Computed values

## HfO2 (Pca21), N on O's site next to a vacancy of O, in its lowest form at each charge
HSE06 hybrid DFT results
remark: not checked against measurements
lowest diagonal component of the elastic dipole tensor in its principal axes, for charge state +1 and a Fermi level at the valence band edge (positive if it swells the crystal): -5.4 eV
middle of the three eigenvalues of the elastic dipole P, charge state q = +1, Fermi level pinned at the VBM, P > 0 for expansion: 3.4 eV
most positive principal value of the elastic dipole tensor for charge state +1, Fermi level pinned at the VBM (positive for an expansive defect): 7.1 eV

## Si, Tiᵢ defect, in the lowest form on its migration path
HSE06 hybrid DFT results
remark: the same calculation in r2SCAN missed its lab check
algebraically smallest eigenvalue of Pij, the elastic dipole tensor, in the 0 charge state (positive if the crystal expands): 3.2 eV
middle principal value of the elastic dipole tensor Pij at q = 0 (positive = expands the crystal): 3.5 eV
largest principal value of the elastic dipole tensor in charge state 0 (positive for lattice expansion): 3.5 eV

## GaN, Moᵢ defect, in its lowest form at each charge
DD-r²SCAN results
remark: not checked against measurements
lowest diagonal component of the elastic dipole tensor in its principal axes, for charge state +3 and a Fermi level at the valence band edge (positive if it swells the crystal): 16.1 eV
middle of the three eigenvalues of the elastic dipole P, charge state q = +3, Fermi level pinned at the VBM, P > 0 for expansion: 27.9 eV
most positive principal value of the elastic dipole tensor for charge state +3, Fermi level pinned at the VBM (positive for an expansive defect): 29.5 eV

## MnP-type NiSi (#62), S_Ni defect
r2SCAN meta-GGA results
remark: not checked against measurements
lowest eigenvalue of the elastic dipole tensor (positive for lattice expansion): 10.1 eV
intermediate principal elastic dipole component (sign convention: positive = expansive): 14.4 eV
highest principal component of the elastic dipole tensor, P_max (positive for expansion of the host): 14.5 eV

## 4H-SiC (P63mc), Cr on Si's site, in its lowest form at each charge
r2SCAN meta-GGA results
remark: not checked against measurements
algebraically smallest eigenvalue of Pij, the elastic dipole tensor, in the 0 charge state (positive if the crystal expands): 3.2 eV
middle principal value of the elastic dipole tensor Pij at q = 0 (positive = expands the crystal): 4.7 eV
largest principal value of the elastic dipole tensor in charge state 0 (positive for lattice expansion): 4.7 eV

## β-Si3N4 (P63/m), Ge on N's site, in its lowest form at each charge
r2SCAN meta-GGA results
remark: not checked against measurements
lowest diagonal component of the elastic dipole tensor in its principal axes, for charge state -1 and a Fermi level at the valence band edge (positive if it swells the crystal): 4.0 eV
middle of the three eigenvalues of the elastic dipole P, charge state q = -1, Fermi level pinned at the VBM, P > 0 for expansion: 24.3 eV
most positive principal value of the elastic dipole tensor for charge state -1, Fermi level pinned at the VBM (positive for an expansive defect): 32.8 eV

## tetragonal GeO₂, Hᵢ defect, in the lowest form on its migration path
r2SCAN meta-GGA results
remark: not checked against measurements
lowest diagonal component of the elastic dipole tensor in its principal axes, for charge state +1 and a Fermi level at the valence band edge (positive if it swells the crystal): -1.5 eV
middle of the three eigenvalues of the elastic dipole P, charge state q = +1, Fermi level pinned at the VBM, P > 0 for expansion: 4.1 eV
most positive principal value of the elastic dipole tensor for charge state +1, Fermi level pinned at the VBM (positive for an expansive defect): 11.1 eV

## sapphire (Al₂O₃), (N_O + V_O) complex, in the lowest form on its migration path
r2SCAN meta-GGA results
remark: a rival form or path lies close; not checked against measurements
lowest diagonal component of the elastic dipole tensor in its principal axes, for charge state +1 and a Fermi level at the valence band edge (positive if it swells the crystal): 0.7 eV
middle of the three eigenvalues of the elastic dipole P, charge state q = +1, Fermi level pinned at the VBM, P > 0 for expansion: 6.8 eV
most positive principal value of the elastic dipole tensor for charge state +1, Fermi level pinned at the VBM (positive for an expansive defect): 15.0 eV

## beta-Ga₂O₃, Bi_Ga defect, in its lowest form at each charge
DD-r²SCAN results
remark: the supercell may bias an open shell's anisotropy; not checked against measurements
lowest diagonal component of the elastic dipole tensor in its principal axes, for charge state +1 and a Fermi level at the valence band edge (positive if it swells the crystal): 14.8 eV
middle of the three eigenvalues of the elastic dipole P, charge state q = +1, Fermi level pinned at the VBM, P > 0 for expansion: 16.3 eV
most positive principal value of the elastic dipole tensor for charge state +1, Fermi level pinned at the VBM (positive for an expansive defect): 18.7 eV

## C54 TiSi₂, Nᵢ defect, in the lowest form on its migration path
DFT (PBEsol) results
remark: a rival form or path lies close; not checked against measurements
lowest eigenvalue of the elastic dipole tensor (positive for lattice expansion): -0.3 eV
intermediate principal elastic dipole component (sign convention: positive = expansive): 8.0 eV
highest principal component of the elastic dipole tensor, P_max (positive for expansion of the host): 18.1 eV

## MgO, Mn_Mg defect, in its lowest form at each charge
DD-r²SCAN results
remark: the supercell may bias an open shell's anisotropy; not checked against measurements
lowest diagonal component of the elastic dipole tensor in its principal axes, for charge state +1 and a Fermi level at the valence band edge (positive if it swells the crystal): -1.2 eV
middle of the three eigenvalues of the elastic dipole P, charge state q = +1, Fermi level pinned at the VBM, P > 0 for expansion: -1.2 eV
most positive principal value of the elastic dipole tensor for charge state +1, Fermi level pinned at the VBM (positive for an expansive defect): 4.6 eV

## cubic Y₂O₃, (V_O + V_O) complex, in its lowest form at each charge
HSE06 hybrid DFT results
remark: not checked against measurements
algebraically smallest eigenvalue of Pij, the elastic dipole tensor, in the 0 charge state (positive if the crystal expands): 1.1 eV
middle principal value of the elastic dipole tensor Pij at q = 0 (positive = expands the crystal): 2.2 eV
largest principal value of the elastic dipole tensor in charge state 0 (positive for lattice expansion): 2.6 eV

## α-quartz SiO₂ (#154), (F_O + V_Si) complex, in its lowest form at each charge
DD-r²SCAN results
remark: not checked against measurements
lowest diagonal component of the elastic dipole tensor in its principal axes, for charge state +1 and a Fermi level at the valence band edge (positive if it swells the crystal): -12.3 eV
middle of the three eigenvalues of the elastic dipole P, charge state q = +1, Fermi level pinned at the VBM, P > 0 for expansion: 1.8 eV
most positive principal value of the elastic dipole tensor for charge state +1, Fermi level pinned at the VBM (positive for an expansive defect): 5.9 eV

## HfSiO₄ (#141), Bᵢ defect, in the lowest form on its migration path
DFT (PBEsol) results
remark: a rival form or path lies close; not checked against measurements
lowest diagonal component of the elastic dipole tensor in its principal axes, for charge state -1 and a Fermi level at the valence band edge (positive if it swells the crystal): 7.4 eV
middle of the three eigenvalues of the elastic dipole P, charge state q = -1, Fermi level pinned at the VBM, P > 0 for expansion: 17.2 eV
most positive principal value of the elastic dipole tensor for charge state -1, Fermi level pinned at the VBM (positive for an expansive defect): 29.4 eV

## InGaZnO₄ (#10), (Hf_In + Oᵢ) complex, with its cations ordered, in its lowest form at each charge
r2SCAN meta-GGA results
remark: not checked against measurements
lowest diagonal component of the elastic dipole tensor in its principal axes, for charge state -1 and a Fermi level at the valence band edge (positive if it swells the crystal): -2.0 eV
middle of the three eigenvalues of the elastic dipole P, charge state q = -1, Fermi level pinned at the VBM, P > 0 for expansion: 3.9 eV
most positive principal value of the elastic dipole tensor for charge state -1, Fermi level pinned at the VBM (positive for an expansive defect): 10.1 eV

## zinc-blende SiGe (F-43m), Zr on Si's site, an ordered alloy, in its lowest form at each charge
HSE06 hybrid DFT results
remark: not checked against measurements
algebraically smallest eigenvalue of Pij, the elastic dipole tensor, in the 0 charge state (positive if the crystal expands): -7.3 eV
middle principal value of the elastic dipole tensor Pij at q = 0 (positive = expands the crystal): 9.5 eV
largest principal value of the elastic dipole tensor in charge state 0 (positive for lattice expansion): 9.5 eV

## baddeleyite (ZrO₂), S_O defect, in its lowest form at each charge
r2SCAN meta-GGA results
remark: not checked against measurements
lowest diagonal component of the elastic dipole tensor in its principal axes, for charge state +2 and a Fermi level at the valence band edge (positive if it swells the crystal): 4.2 eV
middle of the three eigenvalues of the elastic dipole P, charge state q = +2, Fermi level pinned at the VBM, P > 0 for expansion: 10.2 eV
most positive principal value of the elastic dipole tensor for charge state +2, Fermi level pinned at the VBM (positive for an expansive defect): 17.3 eV

## wurtzite BeO (#186), Pᵢ defect, in the lowest form on its migration path
r2SCAN meta-GGA results
remark: a rival form or path lies close; not checked against measurements
lowest diagonal component of the elastic dipole tensor in its principal axes, for charge state -1 and a Fermi level at the valence band edge (positive if it swells the crystal): 24.0 eV
middle of the three eigenvalues of the elastic dipole P, charge state q = -1, Fermi level pinned at the VBM, P > 0 for expansion: 41.2 eV
most positive principal value of the elastic dipole tensor for charge state -1, Fermi level pinned at the VBM (positive for an expansive defect): 41.4 eV

## ZnO, V_Zn defect, in its lowest form at each charge
HSE06 hybrid DFT results
remark: not checked against measurements
algebraically smallest eigenvalue of Pij, the elastic dipole tensor, in the 0 charge state (positive if the crystal expands): 3.7 eV
middle principal value of the elastic dipole tensor Pij at q = 0 (positive = expands the crystal): 4.5 eV
largest principal value of the elastic dipole tensor in charge state 0 (positive for lattice expansion): 4.6 eV